W (110), bare, reaction Zr(NMe2)4 → Zr(NMe2)3* + NMe2* (Zr(NMe2)4 = tetrakis(dimethylamido)zirconium) at a full inhibitor layer of butanethiol (bound by BuSH → C4H9* + S* + ½ H2; 2.7 per nm²), 1.48 nm² slab cell, gas phase at 10 Pa / transition-state theory on rev-vdW-DF2//r2SCAN+rVV10 (remark: not checked against measurements; from a constrained structure, not a true saddle; the inhibitors move aside, over an unknown barrier; the top may be a constrained point on the way into the layer; with estimated vibrations) / log10[k(250 °C)/s⁻¹] for the adsorbed precursor state reacting 0.0
bare NiAl(110) surface, reaction MoO2Cl2 → MoOCl2* + O*, 0.92 nm² slab cell, gas phase at 10 Pa / transition-state theory on rev-vdW-DF2//r2SCAN+rVV10 (remark: this method missed its lab check on sticking probabilities; a structure isn't fully relaxed; other bonds change too; with estimated vibrations) / log10[k(250 °C)/s⁻¹] for the adsorbed precursor state reacting 5.8
amorphous HfO2 with 6.7 OH/nm², reaction O-[C3H9Si]* + HfCl4 → O-HfCl3* + [C3H9Si]Cl at a full inhibitor layer of (dimethylamino)trimethylsilane (bound by SiMe3(NMe2) + H* → SiC3H9* + C2H7N; 2.5 per nm²), less one molecule per cell,, 1.19 nm² slab cell, gas phase at 10 Pa / transition-state theory on ωB97M-V//r2SCAN+rVV10 (remark: not checked against measurements; one patch of a glass that a learned potential made; with estimated vibrations) / log10[k(250 °C)/s⁻¹] for the adsorbed precursor state reacting -9.6
a-Si2N2O (NH2: 1.7 nm⁻², OH: 3.4 nm⁻², NH: 3.4 nm⁻²), reaction N-H* + PH2(tBu) → N-PH(tBu)* + H2 (PH2(tBu) = (tert-butyl)phosphine), 1.18 nm² slab cell, gas phase at 10 Pa / transition-state theory on rev-vdW-DF2//r2SCAN+rVV10 (remark: this method missed its lab check on sticking probabilities; its edge-sharing tetrahedra may be unusually reactive; one patch of a glass that a learned potential made; the slab has a lower form; with estimated vibrations) / log10[k(250 °C)/s⁻¹] for the adsorbed precursor state reacting -9.0
Ru (0001), bare, reaction [C6H13S]* + HfCp(NMe2)3 → NMe2* + [C6H13S]Hf(C5H5)(NMe2)2 (HfCp(NMe2)3 = (cyclopentadienyl)tris(dimethylamido)hafnium) at a full inhibitor layer of hexanethiol (bound by HexSH → C6H13S* + ½ H2; 5.7 per nm²), 1.57 nm² slab cell, gas phase at 10 Pa / transition-state theory on optB88-vdW//r2SCAN+rVV10 (remark: not checked against measurements; from a constrained structure, not a true saddle; with estimated vibrations) / log10[k(250 °C)/s⁻¹] for the adsorbed precursor state reacting -84.8
amorphous SiO2 with 4.1 OH/nm², reaction [C2H3O2]* + Ru(PhEt)(Et-chd) → [C2H3O2]Ru(PhEt)* + Et-chd (Ru(PhEt)(Et-chd) = (1-ethyl-1,4-cyclohexadiene)(ethylbenzene)ruthenium) at a full inhibitor layer of acetic acid (bound by AcOH + OH* → C2H3O2* + H2O; 3.4 per nm²), less one molecule per cell,, 1.45 nm² slab cell, gas phase at 10 Pa / transition-state theory on rev-vdW-DF2//r2SCAN+rVV10 (remark: not checked against measurements; crowded by its periodic images; from a constrained structure, not a true saddle; one patch of a glass that a learned potential made; the products lie above the transition state; the slab has a lower form; with estimated vibrations) / log10[k(250 °C)/s⁻¹] for the adsorbed precursor state reacting -11.6
NH2/NH-terminated amorphous Si3N4 (4.3 NH2/nm², 4.3 NH/nm²), reaction [C4H8O]* + Ru(PhEt)(Et-chd) → [C4H8O]Ru(PhEt)* + Et-chd (Ru(PhEt)(Et-chd) = (1-ethyl-1,4-cyclohexadiene)(ethylbenzene)ruthenium) at a full inhibitor layer of butanal (bound by butanal → C4H8O*; 0.9 per nm²), 1.16 nm² slab cell, gas phase at 10 Pa / transition-state theory on optB88-vdW//r2SCAN+rVV10 (remark: not checked against measurements; a spectator ligand has slipped on or left its metal; from a constrained structure, not a true saddle; its edge-sharing tetrahedra may be unusually reactive; one patch of a glass that a learned potential made; the constraint may raise the top; the slab has a lower form; with estimated vibrations) / log10[k(250 °C)/s⁻¹] for the adsorbed precursor state reacting -19.1
bare TiN(100) surface, reaction [CHO2]* + MoO2Cl2 → Cl* + [CHO2]MoO2Cl* at a full inhibitor layer of HCOOH (bound by HCOOH → CHO2* + ½ H2; 5.6 per nm²), less one molecule per cell,, 1.78 nm² slab cell, gas phase at 10 Pa / transition-state theory on optB88-vdW//r2SCAN+rVV10 (remark: not checked against measurements; with estimated vibrations) / log10[k(400 °C)/s⁻¹] for the adsorbed precursor state reacting 5.6
Cu native-oxide surrogate, Cu2O(100) with 5.6 bridging OH per square nanometer, reaction O-H* + Ru(tmm)(CO)3 → O-Ru(CO)3(tmm·H)* (Ru(tmm)(CO)3 = tricarbonyl(trimethylenemethane)ruthenium) at a full inhibitor layer of 3-hexyne (bound by hexyne + H* → C6H11*; 2.8 per nm²), 1.43 nm² slab cell, gas phase at 10 Pa / transition-state theory on optB88-vdW//r2SCAN+rVV10 (remark: not checked against measurements; with estimated vibrations) / log10[k(250 °C)/s⁻¹] for the adsorbed precursor state reacting -15.9
Co (0001), bare, reaction Ru(EtCp)2 → Ru(EtCp)* + EtCp* (Ru(EtCp)2 = bis(ethylcyclopentadienyl)ruthenium) at a full inhibitor layer of bis(dimethylamino)dimethylsilane (bound by SiMe2(NMe2)2 → SiC6H17N2* + ½ H2; 0.7 per nm²), 1.47 nm² slab cell, gas phase at 10 Pa / transition-state theory on rev-vdW-DF2//r2SCAN+rVV10 (remark: not checked against measurements; from a constrained structure, not a true saddle; the inhibitors move aside, over an unknown barrier; with estimated vibrations) / log10[k(250 °C)/s⁻¹] for the adsorbed precursor state reacting 11.9
bare Cu(111), reaction Ru(tmm)(CO)3 → Ru(CO)3* + tmm* (Ru(tmm)(CO)3 = tricarbonyl(trimethylenemethane)ruthenium) at a full inhibitor layer of 1-hexyne (bound by BuCCH → C6H9* + ½ H2; 6.1 per nm²), 1.48 nm² cell, gas at 10 Pa / transition-state theory on rev-vdW-DF2//r2SCAN+rVV10 (remark: not checked against measurements; from a constrained structure, not a true saddle; the inhibitors move aside, over an unknown barrier; with estimated vibrations) / log10[k(250 °C)/s⁻¹] for the adsorbed precursor state reacting -30.5
amorphous Al2O3 with 7.2 OH/nm², reaction O-H* + Hf(NMe2)4 → O-Hf(NMe2)3* + HNMe2 (Hf(NMe2)4 = tetrakis(dimethylamido)hafnium) at a full inhibitor layer of aniline (bound by aniline + OH* → C6H6N* + H2O; 4.5 per nm²), 1.11 nm² slab cell, gas phase at 10 Pa / transition-state theory on HSE06-D3(BJ)//r2SCAN+rVV10 (remark: not checked against measurements; from a constrained structure, not a true saddle; one patch of a glass that a learned potential made; the slab has a lower form; with estimated vibrations) / log10[k(250 °C)/s⁻¹] for the adsorbed precursor state reacting -86.6
Mo (110), bare, reaction ZnEt2 → ZnEt* + Et* (ZnEt2 = diethylzinc), 1.12 nm² slab cell, gas phase at 10 Pa / transition-state theory on optB88-vdW//r2SCAN+rVV10 (remark: r2SCAN+rVV10 missed its lab check on sticking probabilities; the saddle may be that of another motion) / log10[k(250 °C)/s⁻¹] for the adsorbed precursor state reacting 12.5
amorphous Ta2O5 with 4.7 OH/nm², reaction O-H* + Hf(MeCp)2Me2 → O-Hf(MeCp)Me2* + MeCpH (Hf(MeCp)2Me2 = dimethylbis(methylcyclopentadienyl)hafnium), 1.27 nm² slab cell, gas phase at 10 Pa / transition-state theory on ωB97M-V//r2SCAN+rVV10 (remark: r2SCAN+rVV10 missed its lab check on sticking probabilities; one patch of a glass that a learned potential made; the slab has a lower form; with estimated vibrations) / log10[k(250 °C)/s⁻¹] for the adsorbed precursor state reacting -2.4
H-terminated Si(110) (one H per top-layer Si atom), reaction Si-H* + SiHCl3 → Si-SiCl3* + H2, 1.25 nm² slab cell, gas phase at 10 Pa / transition-state theory on optB88-vdW//r2SCAN+rVV10 (remark: r2SCAN+rVV10 missed its lab check on sticking probabilities; with estimated vibrations) / log10[k(250 °C)/s⁻¹] for the adsorbed precursor state reacting -12.8
hydroxylated m-ZrO2(-111) slab carrying 4.5 bridging OH per nm², reaction Hacac → acac* + H* (by O-H scission; Hacac = acetylacetone (enol)), 1.33 nm² slab cell, gas phase at 10 Pa / transition-state theory on HSE06-D3(BJ)//r2SCAN+rVV10 (remark: r2SCAN+rVV10 missed its lab check on sticking probabilities; a lower path may exist) / log10[k(250 °C)/s⁻¹] for the adsorbed precursor state reacting 12.4
amorphous TiO2 with 4.1 OH/nm², reaction O-[C4H12NSi]* + HfCl4 → O-HfCl3* + [C4H12NSi]Cl* at a full inhibitor layer of bis(dimethylamino)dimethylsilane (bound by SiMe2(NMe2)2 + H* → SiC4H12N* + C2H7N; 2.0 per nm²), less one molecule per cell,, 1.46 nm² slab cell, gas phase at 10 Pa / transition-state theory on optB88-vdW//r2SCAN+rVV10 (remark: not checked against measurements; a higher saddle may lie on the way; one patch of a glass that a learned potential made; with estimated vibrations) / log10[k(250 °C)/s⁻¹] for the adsorbed precursor state reacting -2.1
wurtzite-type CoO(0001) surface with a bridging OH coverage of 5.7 nm⁻² (model of the native oxide of Co), reaction [C6H5N]H* + HfCl4 → [C6H5N]HfCl3* + HCl at a full inhibitor layer of aniline (bound by aniline + OH* → C6H6N* + H2O; 3.6 per nm²), 1.40 nm² slab cell, gas phase at 10 Pa / transition-state theory on optB88-vdW//r2SCAN+rVV10 (remark: not checked against measurements; from a constrained structure, not a true saddle; the products lie above the transition state; this method nearly closes the oxide's gap; with estimated vibrations) / log10[k(250 °C)/s⁻¹] for the adsorbed precursor state reacting -21.7